DFT results

K3Cu3Sb2 [R-3m] | DFT-PBEsol (remark: doubtful) | mean electronic dielectric constant ε∞ 8.889 | long-wavelength refractive index n∞ averaged over polarisation directions 2.981
WMoIrNi [Pmmm] | DFT-r2SCAN | formation energy from the elements -0.1 eV/atom
La₂Au₃Ga [Pmm2] | r2SCAN+rVV10 | DOS within ~0.2 eV of EF 0.599 states/eV per atom
MgCd2Zn3Se6 [P3m1] | MACE-MPA-0 (machine-learned potential) | lowest optical phonon frequency at Γ (imaginary shown as negative) 23.53 cm^-1
Mg₃Zn₃S₂TeSe₃ [Cm] | DFT-r2SCAN | formation energy from the elements -1.1 eV/atom
L10 VPt, under uniaxial strain of +2% in the [001] direction | PBEsol+D3(BJ)-ATM | calculated band gap Eg 0.0 eV
AuIn₂SbTe₂ [I-4m2], keeping the AgIn₂SbTe₂ lattice | DFT-PBEsol | lowest optical phonon frequency at Γ (imaginary shown as negative) 22.88 cm^-1
In₃GaAs₂P₂ [Pmm2] | DFT-PBEsol | highest zone-center phonon frequency of the computed cell 329.5 cm^-1 | ΔH_mix relative to In₃GaP₄ (Pmm2) and In₃GaAs₄ (Pmm2) 5.107 meV/atom
K₂InCoO₄ [Cm] | LDA+U | net magnetic moment μ 0.0 μB per atom
La3YC8 [Immm] | MACE-MPA-0 (machine-learned potential) | transverse acoustic velocity vT in polycrystalline form 2.791 km/s | Debye temperature from elastic constants 366.5 K
In₂BaCl₂Br₂ [C2/m] | M08-HX | calculated band gap Eg 4.6 eV
GaAlO2 [R-3m], +2.4% uniaxial strain along [1-100], other dimensions held | AM05 | DOS within ~0.2 eV of EF 0.032 states/eV per atom | energy difference ΔE with respect to the unstrained lattice 5.512 meV/atom | axial stress under uniaxial loading (tensile positive) 7.204 GPa
stannite Ag₂CoSnS₄, (100) biaxial strain, ε = -1.6% | DFT-HSE06 | calculated band gap Eg 1.6 eV
Na₂CuAg₃Cl₆ [C2], (100) biaxial strain, ε = -2.4% | DFT-r2SCAN (remark: doubtful: the cell's symmetry or starting geometry may have kept it from a lower structure) | mean atomic volume 25 Å³/atom
GaAl₂AsBi₂ [P3m1] | DFT-PBEsol (remark: without LO-TO splitting) | highest phonon wavenumber at q = 0 (without LO–TO splitting) 342 cm^-1
TaTiSn₂C₄ [P3m1] | optPBE-vdW | formation energy from the elements 0.3 eV/atom
BaCaPH [P6₃mc] | DFT-PBEsol | elastic stiffness constant C13 28.19 GPa | elastic stiffness constant C33 36.69 GPa | elastic stiffness constant C44 23.90 GPa | Poisson's ratio νH in the Hill approximation 0.293 | vL (polycrystal) 4.198 km/s | transverse acoustic velocity vT in polycrystalline form 2.273 km/s
BaLaPd2Sb2 [P-3m1] | DFT-r2SCAN | (ρλ)_c 1484 10⁻¹⁶ Ω m²
Ca₃Cd₂Cu₂As₄ [P-3m1], (11-20) biaxial strain, ε = -1.5% | DFT-r2SCAN | calculated band gap Eg 0.4 eV
SrCuAs [P6₃/mmc] | HISS | calculated minimum vertical band gap 1.299 eV
YNi [Pm-3m], keeping the YPt lattice | DFT-r2SCAN | net magnetic moment μ 0.0 μB per atom
ordered ZrS₁.₇₅Te₀.₂₅ [R3m], keeping the Sn₄S₇Te lattice | DFT-HSE06 | calculated band gap Eg 0.8 eV
RbTlI2O6 [Pm], on the lattice of KRbI2O6 | DFT-HSE06 (remark: without LO-TO splitting) | highest phonon wavenumber at q = 0 (without LO–TO splitting) 830 cm^-1
TaNbInC [P-6m2] | DFT-HSE06 | mean atomic volume 16 Å³/atom